formula	space group	case	method	remark	result
YRh2GaSi	P4/nmm	(100) face, slab thickness = 6.1 Å	HISS	-	density of states within about 0.2 eV of the Fermi level 0.286 states/eV per atom
Au2Ag3	Immm	-	WC	-	calculated band gap 0.00 eV
K2NiF4-type Ba2ZrO4	-	-	HSE06	-	calculated widest gap near the Fermi level 4.608 eV; calculated gap between filled and empty levels 4.608 eV
Ag2GeSiTe4	Fmm2	-	PBEsol	-	lattice constant a 8.255 Å; lattice constant b 9.771 Å; lattice constant c 11.72 Å
MgScCu2	P63/mmc	-	r²SCAN	-	density of states within about 0.2 eV of the Fermi level 0.673 states/eV per atom
MgTaRuCo	F-43m	point defect Ni_Co, 1 out of 8	r²SCAN	-	substitution energy -0.02 eV
SrLa5Ag6	-	slab model of the (010) surface, approximately 8 Å thick, {110} in cubic notation	HSE06	-	calculated band gap 0.00 eV
TaPt5	Cmmm	-	HSE06	-	calculated band gap 0.00 eV
Ti2CoAl2	I4mm	-	PBEsol	-	density of states within about 0.4 eV of the Fermi level 0.816 states/eV per atom
CsScUSe5	Cmcm	-	OFR2	-	density of states within about 0.4 eV of the Fermi level 0.467 states/eV per atom; spin polarisation near the Fermi level 97.97 %; largest spin moment on one atom 2.010 μB
Ti3Al	Pm-3n	-	r²SCAN	-	lattice constant a 5.110 Å
NbVAl6	P4/mmm	neutral point defect Va_Al (next to 8 Al, 2 Nb and 2 V), relative to the pure elements, supercell of 32 atoms	PBEsol	-	formation energy 2.64 eV
Zr4GaSi	P4/mcc	(101) face, slab thickness = 8.3 Å	SevenNet-0 (machine-learned potential)	-	surface energy 1.69 J/m2
CdBr2	R-3m	freestanding sheet, N = 4 layers	rVV10	-	cleavage energy 0.27 J/m2
Nb14ZnSn	P4/mmm	-	optPBE-vdW	-	density of states within about 0.4 eV of the Fermi level 1.071 states/eV per atom
CaAgZn4	F-43m	neutral point defect Ca_Ag, relative to the pure elements, supercell of 24 atoms	PET-MAD-S 1.6 (machine-learned potential)	-	formation energy 0.17 eV
LiCu3MnSe4	P-43m	point defect Cr_Mn, 1 out of 4	r²SCAN	-	lattice constant a 5.675 Å; mean distance from the doped site to its 4 nearest neighbours 2.327 Å; change in volume per atom 0.044 %
CoWP2	P63/mmc	(11-20) surface, 6.5 Å film	N12	doubtful	density of states within about 0.2 eV of the Fermi level 0.768 states/eV per atom
In3SbTe2	P-3m1	-	HISS	-	density of states within about 0.4 eV of the Fermi level 0.257 states/eV per atom
SnZnGe2O6	R3	neutral point defect F_i, relative to the pure elements, supercell of 40 atoms	r²SCAN	-	formation energy -1.80 eV
ordered YTe0.5Se0.5	P4mm	point defect Cl_Te, 1 out of 8	r2SCAN+SOC	-	density of states within about 0.4 eV of the Fermi level 0.473 states/eV per atom
MnOF2	P21/c	(010) face, slab thickness = 4.9 Å	SevenNet-0 (machine-learned potential)	-	surface energy 0.38 J/m2
Au3InBi2	Cmcm	-	PBEsol	-	volume 24.0 Å³/atom
Ba2LaFeO6	Fm-3m	neutral point defect Va_Ba, 30 atoms per supercell	PBEsol	not the ground state	net spin moment of the cell 11 μB; largest spin moment on one atom 2.264 μB
ScTiTaO6	P42nm	(100) surface, 9.4 Å film	r²SCAN	-	ionization energy 8.02 eV
Zn4S3Te	Amm2	neutral S vacancy (site 1 of 2), 32-atom cell	LDA	-	calculated widest gap near the Fermi level 0.950 eV; calculated gap between filled and empty levels 0.950 eV
PtNiAl3	P21/m	-	HSE06	-	density of states within about 0.4 eV of the Fermi level 0.172 states/eV per atom
Cs2PdCuCl6	I4/mmm	-	HSE06	-	density of states within about 0.4 eV of the Fermi level 0.203 states/eV per atom
YTi2Pd9	P4/mmm	-	r²SCAN	-	density of states within about 0.4 eV of the Fermi level 0.269 states/eV per atom
Ba2YO3F	P4/nmm	(100) surface, 8.7 Å film	TM	-	electron affinity 1.27 eV
MnTiVSe4	P1	point defect Mg_Ti, 1 out of 4	HSE06	-	calculated widest gap near the Fermi level 1.200 eV; calculated gap between filled and empty levels 1.200 eV; net spin moment of the cell 0.000 μB; largest spin moment on one atom 4.570 μB
Na2ThF6	P321	point defect O_F (3-fold site), 1 out of 18	SevenNet-l3i5 (machine-learned potential)	-	substitution energy 4.06 eV